r²SCAN+D3(BJ) gives the orthorhombic BaZnO2(010) surface (Pna21) (3.7 Å film) a surface energy of 0.6 J/m2.

r²SCAN predicts that the tetragonal Sc2RuZn2(110) surface (I4/mmm) (4.5 Å film) has a surface energy of 1.4 J/m2.

r²SCAN predicts that the monoclinic RhAg2F8(001) surface (C2/m) (8.7 Å film) (remark: doubtful: it includes the strain energy of another functional's geometry) has a surface energy of 0.2 J/m2.

HSE06 predicts that the monoclinic Y2NiF8(110) surface (C2/m) (11.0 Å film) has a surface energy of 1.0 J/m2.